{"formula": "the reaction SiH3N(CH3)2* → N(CH3)2* + SiH3* on Si-terminated NbSi2(10-12) precovered with 16.3 F per nm²", "case": "1.53 nm² cell", "xc": "rev-vdW-DF2", "remark": "this method missed its lab check on clean surfaces' barriers; the layer has a lower arrangement that the search missed; a structure isn't fully relaxed; the surface itself rearranges; the layer rearranges into a higher form than its reference, and a lower one may exist; may include a further rebuilding of the surface; the barrier may be too low, as DFT didn't follow the whole path", "transition-state level on the energy profile, with the gas-phase reactant as zero [eV]": 1.82}
{"formula": "the aqueous cleavage of the Ge-Ge bond of Ge(OH)F2-GeH3 (a cluster model of germanium) by HF2⁻", "case": "3 further explicit waters, etchant at 1 mol/L, associative path", "xc": "ωB97M-V/SMD//B3LYP-D4", "remark": "this method missed its lab check", "relative Gibbs energy of TS4 (2 H transfers, 25 °C, separated reactants taken as zero) [kJ/mol]": 121.6, "product-complex free energy at 25 °C, referenced to the free reactants [kJ/mol]": -7.2}